short-circuited Ru(0001)/Hf0.5Zr0.5O2(111)/Ru(0001) capacitor with a polar Pca2_1 film, 6 cation planes thick, ordered alloy, hcp Ru strained to fit the film, abrupt single-domain model, polarization counted from cubic fluorite, with V in place of all the outermost cations and 1/2 O added for each outermost cation at its top interface, polarized away from the top interface, at the interface that the polarization points toward by r2SCAN+rVV10 (remark: not checked against measurements) => areal number density of film O to electrode Ru contacts 6.6 per nm², shortest distance from a film oxygen atom to an electrode ruthenium atom 2.04 Å, average O(film)–Ru(electrode) contact distance 2.09 Å, areal number density of film Zr to electrode Ru contacts 17.7 per nm², shortest distance from a film zirconium atom to an electrode ruthenium atom 2.97 Å, average Zr(film)–Ru(electrode) contact distance 3.41 Å